Calculations on anatase TiO2 with 4 Ta for Ti and 1 Ti vacancy in 16 formula units (lowest arrangement found, stress-free) with HSE06 on r²SCAN+rVV10 geometries (remark: the same calculation in r2SCAN+rVV10 missed its lab check; the rutile cell can't hold a distortion that may lower it; these methods wrongly put other TiO2 phases below rutile) yield an energy relative to the rutile phase of -59.1 meV per formula unit.

Calculations on solid Co(cod)(C5H5) (molecular crystal, space group P21/c, 4 formula units per primitive cell) with rev-vdW-DF2 yield a mean Co-C bond length of 2.048 Å, a shortest intermolecular C-H contact of 2.60 Å, a shortest intermolecular H-H contact of 2.19 Å, a shortest intermolecular C-C contact of 3.47 Å and a shortest intermolecular Co-C contact of 4.19 Å.

Calculations on a wurtzite Al0.67Sc0.33N(0001) capacitor with short-circuited Pt(111) electrodes (8 cation planes thick, ordered alloy with zigzag chains of the rarer cation, fcc Pt strained to fit the film, abrupt single-domain model, with Mg in place of all the outermost cations at its top interface, polarized toward the top interface, polarity named as it started, at the interface that the polarization points away from) with r²SCAN+rVV10 (remark: not checked against measurements; the film didn't stay uniform, so its phase and any polarization are only the starting ones) yield an areal density of contacts from the film's Al to the electrode's Pt of 21.7 per nm², a shortest length of contacts from the film's Al to the electrode's Pt of 3.00 Å and a mean length of contacts from the film's Al to the electrode's Pt of 3.05 Å.

Calculations on gaseous ReBr5 (name: rhenium pentabromide) with ωB97M-V//ωB97X-D3(BJ) (remark: not checked against measurements) yield a vertical electron affinity of 3.55 eV.

With HSE06 on r²SCAN geometries, we obtain for a Zn atom (bonded to 4 O; 2.30 Å from the defect) at interstitial H (charge -1; as a hydroxyl; nearest metals Zn at 2.3 Å, Zn at 2.5 Å, In at 2.8 Å, In at 2.8 Å and Zn at 2.9 Å) in In-Ga-Zn oxide (amorphous, 3:1:2 metal atomic ratio) (remark: such values missed their lab check; a learned potential made the glass; it may ionize in a larger cell; metals trap two of the electrons, and in HSE06 such forms are almost never as stable as charge +1) a quadrupole coupling C_Q of ⁶⁷Zn of 18.1 MHz.

With HSE06 on r²SCAN geometries, we obtain for a Ga atom (bonded to 5 O at 1.84 to 2.18 Å) in InGaZnO4 quenched into the amorphous state at 3 K ps⁻¹ (defect-free, quenched sample 3) (remark: such values missed their lab check; a learned potential made the glass) a quadrupole coupling C_Q of ⁷¹Ga of 12.4 MHz.

With transition-state theory on r²SCAN+rVV10, we obtain for the reaction SiMe2(NMe2)2 → SiMe2(NMe2)* + NMe2* (SiMe2(NMe2)2 = bis(dimethylamino)dimethylsilane) on clean TiN (100) facet (1.16 nm² cell, gas at 10 Pa) (remark: this method missed its lab check on sticking probabilities) a Arrhenius activation energy of the reaction from the adsorbed state (250 °C) of 0.95 eV, a log10 of the prefactor of the reaction from the adsorbed state in s⁻¹ (250 °C) of 11.1, a log10 of the rate constant of the reaction from the adsorbed state in s⁻¹ (250 °C) of 1.9, a log10 of the reverse rate constant in s⁻¹ (250 °C) of -0.4 and a log10 of the forward rate per site in s⁻¹, ignoring the reverse reaction (250 °C) of -1.6.

With transition-state theory on r²SCAN+rVV10, we obtain for the etch step (*Ge)2(*SiH)GeH + HF(g) → (*Ge)(*SiH)GeHF + *GeH (HF breaking the Ge-Ge back bond) on Si0.5Ge0.5(100)-(2×1) with one H per dimer atom (1.22 nm² cell) (remark: this method missed its lab check on barriers; one random arrangement of the alloy) a log10 of the rate of crossing the barrier in s⁻¹ (from the gas at 1 Torr, per free site, 25 °C) of -20.7, a log10 of the rate of crossing the barrier in s⁻¹ (from the gas at 1 Torr, per free site, 250 °C) of -10.5, a log10 of the rate of crossing the barrier in s⁻¹ (from the gas at 1 Torr, per free site, 600 °C) of -4.9, a log10 of the rate constant of crossing the barrier in s⁻¹ (from the adsorbed state, 25 °C) of -15.2 and a log10 of the rate constant of crossing the barrier in s⁻¹ (from the adsorbed state, 250 °C) of -3.6.

Calculations on gaseous Al(SiH2F)F2 with ωB97X-D3(BJ) yield a dipole moment of 1.57 D.

With RPBE//rev-vdW-DF2, we obtain for the reaction IrH(PF3)4(g) + 10 Al(CH3)2Cl(g) + 13 H2(g) → IrAl(s) + 5 Al(CH3)Cl2(g) + 4 AlF3(g) + 15 CH4(g) + 4 PH3(g) (remark: this method missed its lab check, putting depositions too far uphill) an electronic reaction energy of -19.71 eV, a reaction free energy with each gas at 1 bar (200 °C) of -20.48 eV, a reaction free energy with each gas at 1 bar (300 °C) of -20.88 eV and a reaction free energy with each gas at 1 bar (400 °C) of -21.21 eV.

Calculations on the reaction CH3CHCCCH2* → CH3CCCCH2* + H* on Ru/Si-terminated CsCl-type RuSi(110) with harmonic transition-state theory on rev-vdW-DF2 (remark: this method missed its lab check on barriers) yield a log10 of the forward rate constant in s⁻¹ (200 °C) of 2.5, a log10 of the forward rate constant in s⁻¹ (300 °C) of 4.4, a log10 of the forward rate constant in s⁻¹ (400 °C) of 5.7, a log10 of the backward rate constant in s⁻¹ (300 °C, per site at unit coverages) of 10.7 and a log10 of the reaction probability per collision from the gas (300 °C) of 0.0.

With r²SCAN+rVV10 + harmonic transition-state theory on rescaled r²SCAN geometries and vibrations, we obtain for S_i diffusion in CuAl2 (space group I4/mcm, No. 140) (in the slowest direction, within the (001) plane) (remark: not checked against measurements; most of the impurity would be trapped at vacancies, so a measured diffusivity would be lower) a log10 of the diffusivity in m²/s (100 °C) of -34.5, a log10 of the diffusivity in m²/s (400 °C) of -21.7, a log10 of the diffusivity in m²/s (800 °C) of -15.8, an activation energy of diffusion (Arrhenius slope at 400 °C) of 2.13 eV and a log10 of the diffusion prefactor D0 in m²/s (400 °C) of -5.8.

With PBE0-D3(BJ)//ωB97X-D3(BJ), we obtain for gaseous RhBr2⁻ (triplet, anion of: rhodium dibromide) (remark: the singlet is spin-contaminated, so the true gap is probably about twice this) an electronic energy of the singlet relative to the triplet of 0.40 eV.

With PBEsol ΔSCF on r²SCAN+rVV10 geometries, we obtain for a Zr atom (bonded to 12 C) of gaseous bis(cyclopentadienyl)dimethylzirconium (ZrCp2Me2) (isolated molecule) (remark: its lab check passed, but lacked some of these elements; its calibration, in a metal, may not carry over; less sure for a transition metal in a compound) a core-level Zr 3d5/2 binding energy (from the vacuum level, calibrated to one measured line) of 185.66 eV.

With B2GP-PLYP-D3(BJ)//ωB97X-D3(BJ), we obtain for the gas-phase dissociative electron attachment e⁻ + BMe3(NCMe) → BMe2(NCMe) + CH3⁻ (NCMe: acetonitrile) (remark: not checked against measurements) a thermochemical threshold energy at 0 K of 2.68 eV.

Calculations on In on Si's site in 4H-SiC (space group P63mc) (4H polytype, charge 0, spin 1/2, on the hexagonal site of Si, about C1 symmetry) with r²SCAN on HSE06 geometries yield a net spin on all the C atoms of 0.93 electrons, a net spin on all the In atoms of 0.04 electrons and a net spin on all the Si atoms of 0.03 electrons.

Calculations on the band of the antisymmetric N-H stretch of hydrogen-bonded NH2 bonded to Si (one mode per cell) at the reacting site after the step N-H* + MoCl5 → N-MoCl4* + HCl on β-Si3N4(0001) (NH2: 6.0 nm⁻², NH: 6.0 nm⁻²) (1.5 nm² cell) with r²SCAN+rVV10 (remark: such values missed their lab check in r2SCAN+rVV10; the product may have lower forms; rough for a hydrogen-bonded group) yield an anharmonic wavenumber (Morse estimate) of 3396 cm-1.

With r²SCAN molecular dynamics, we obtain for a recoiling O atom in HfO2 (monoclinic baddeleyite structure, axes a < b < c, β = 99°, bonded to 4 Hf, 192-atom cell at 0 K, kicked about 3° off [010], 48° from pointing at a bonded neighbour, on a line that passes 0.4 Å from the O atom 2.7 Å ahead, one trajectory after a recoil of 24.8 eV) (remark: may be off, as a trajectory didn't conserve energy well) a potential energy over the perfect crystal's (at 313.19 fs) of 11.67 eV, a potential energy over the perfect crystal's (at 470.68 fs) of 9.74 eV and a potential energy over the perfect crystal's (at 703.18 fs) of 8.08 eV.

Calculations on the gas-phase dissociation W(CO)(N2) → W(CO) + N2 with ωB97M-V//ωB97X-D3(BJ) (remark: not checked against measurements; a ground state's spin is unsure) yield a bond dissociation energy at 0 K of 0.72 eV.

With r²SCAN+rVV10, we obtain for the reaction Ta-O + NH3 → Ta-NH2 + H-O of one molecule with one Ta-O bond in glassy Ta2O5 (at one 2.13 Å bond picked as typical, with the attacked Ta bonded to 6 O, and the leaving O to 3 Ta at angles of 98° and 147° to the bond, in the product) (remark: a learned potential made the glass; other bonds change too; the attacked bond doesn't fully break) a distance from the attacked Ta to the leaving O of 2.34 Å, a distance from the attacked Ta to the molecule's N of 2.15 Å, a distance from the molecule's N to the transferred H of 3.19 Å and a distance from the leaving O to the transferred H of 1.01 Å.

With r²SCAN+rVV10, we obtain for an unsupported (111) nanosheet comprising 5 cationic layers of orthorhombic Pbcn-Hf0.5Zr0.5O2 (indexed on a 4.9 × 5.7 × 5.2 Å cell, Hf and Zr in alternate planes, bare) (remark: not checked against measurements; it may have no barrier to the lower form; only metastable) a surface energy (mean of both faces) of 1.61 J/m², an energy relative to the bulk monoclinic (P21/c) phase of 618.8 meV per cation, an energy above the lowest structure found for this film of 87 meV per cation and a magnitude of the difference between its faces' vacuum levels of 0.16 eV.

Calculations on gaseous PN (name: phosphorus mononitride) with B2GP-PLYP-D3(BJ)//ωB97X-D3(BJ) (remark: not checked against measurements; spin-contaminated) yield an adiabatic ionization energy of 12.05 eV.

Calculations on gaseous Rh(O2CH)⁺ (doublet, cation of: (formato)rhodium) with B2GP-PLYP-D3(BJ)//ωB97X-D3(BJ) yield an electronic energy of the quartet relative to the doublet of 0.28 eV.

Calculations on bilayer α-In2Se3 (tetrahedral sides facing away from each other) sliding from AbBcA BaCcB to AbBcA CbAaC stacking (under a vertical pressure of 0.5 GPa, sites lettered from the bottom, anions in capitals) with r²SCAN+rVV10 (remark: not checked against measurements; a layer's own planes slip at some shifts, so it may keep its form only by symmetry; a change to the β form may be easier than sliding) yield a sliding barrier of 27.97 meV per unit cell and a sliding barrier per area of 1.991 meV/Å².

Calculations on the elementary step SiCl2* → SiCl* + Cl* on Si-covered Mo(110) with 14.3 preadsorbed Si atoms per nm² (1.12 nm² cell) with optB88-vdW//rev-vdW-DF2 (remark: the same calculation in rev-vdW-DF2 missed its lab check on clean surfaces' barriers; the surface itself rearranges; the layer rearranges into a higher form than its reference, and a lower one may exist) yield an activation barrier from the adsorbed reactant of 0.76 eV.

With DFT-r2SCAN, we obtain for an O atom (bonded to 1 In, 1 Ga and 1 Zn; 3.49 Å from the defect) at interstitial H (charge -1; as a hydroxyl; nearest metals Ga at 2.5 Å, Ga at 2.6 Å, Zn at 2.6 Å, In at 2.8 Å and Ga at 2.8 Å) in In-Ga-Zn oxide (amorphous, 1:2:1 metal atomic ratio) (remark: such values missed their lab check; a learned potential made the glass; it may ionize in a larger cell; metals trap two of the electrons, and in HSE06 such forms are almost never as stable as charge +1) a quadrupole coupling C_Q of ¹⁷O of 5.35 MHz and a field-gradient asymmetry η of 0.16.

Calculations on the gas-phase reaction e + Al(SiCl3)Cl2 → Al(SiCl3)Cl + Cl⁺ + 2e with CCSD(T)//ωB97X-D3(BJ) (remark: not checked against measurements) yield a thermochemical threshold energy at 0 K of 17.86 eV.

Calculations on gaseous Ni(CO)3(PMe3) (name: tricarbonyl(trimethylphosphine)nickel) with B2GP-PLYP-D3(BJ)//ωB97X-D3(BJ) (remark: not checked against measurements; the double hybrid and the other functionals disagree; spin-contaminated; the ion is at best metastable) yield an anion vertical detachment energy of -0.26 eV.

With DFT-r2SCAN, we obtain for an extra Mo atom in organosilicate glass (SiCOH) with one methyl group to three Si (charge +2, mean over cells' lowest sites) (remark: this method missed its lab check; the glass is a bond-switching model) a distance from Mo to its nearest atom of 2.16 Å.

With LAK with a full core hole on r²SCAN geometries, we obtain for an O atom (of a hydroxyl; neighbours Ga at 2.15 Å (which has 5 O), In at 2.16 Å (5 O); H at 0.967 Å; 0.97 Å from the defect) at interstitial H (charge +1; as a hydroxyl; nearest metals Ga at 2.6 Å, In at 2.6 Å, In at 2.6 Å, In at 3.0 Å and Zn at 3.2 Å) in In-Ga-Zn oxide (amorphous, 3:1:1 metal atomic ratio) (1 eV broadening, energy scale calibrated to ZnO's measured peak) (remark: not checked against measurements; a learned potential made the glass) a peak cross-section of the O K-edge absorption (1st of 2 peaks) of 1.11 Mb and a peak cross-section of the O K-edge absorption (2nd of 2 peaks) of 0.68 Mb.

With DFT-r2SCAN, we obtain for a free-standing 4 nm thick (111) film of Ir (space group Fm-3m) (18 atomic layers, 300 K, current along [1-21]) (remark: not checked against measurements; a lower magnetic state may have been missed) a ballistic conductance per width of 88.2 G₀/nm, a ballistic conductance per cross-sectional area of 1.71 ×10¹⁵ S/m², a ratio to the bulk's ballistic conductance per area of 0.858 and a ratio to the bulk's conductivity (at the same constant relaxation time) of 0.756.

Calculations on the etch step HF(g) → F (on 1 W) + H (on 3 W) (HF breaking its H-F bond) on bare WC(0001), ending in W (0.88 nm² cell) with r²SCAN+rVV10 yield a Bader charge of the reacting F atom at the transition state of -0.71 e and a Bader charge of the reacting H atom at the transition state of 0.21 e.